crystal & symmetry & system & functional & result \\
\hline
NbBe & Cmcm & (010) surface & r²SCAN & work function Φ 3.49 eV \\
AgIn₂SbTe₂ & Cm, monoclinic & - & r²SCAN & E_form -0.31 eV/atom \\
Ti₃GeO₈ & P2/m, monoclinic & - & r²SCAN & electronic part of the relative permittivity (εel) 6.14; lowest optical phonon frequency at Γ 80 1/cm; highest Γ-point phonon frequency including LO–TO splitting 822 1/cm \\
BaZnSbF & P4/nmm, tetragonal & (100) face & r2SCAN+rVV10 & surface formation energy 0.68 J/m2 \\
CuAlGeS4 & I-4 & - & r2SCAN+rVV10 & incompressibility 54 GPa \\
MgAu₅Ga & P4/mmm, tetragonal & (113) face & r²SCAN & work function Φ 4.71 eV \\
Zr₇NbC₈ & Fm3̄m, cubic & - & r²SCAN & average volume per atom 12.8 Å^3/atom \\
Bi₃TeSe₆ & P2₁/m, monoclinic & (102̄) face & r2SCAN+rVV10 & surface formation energy 0.24 J/m2 \\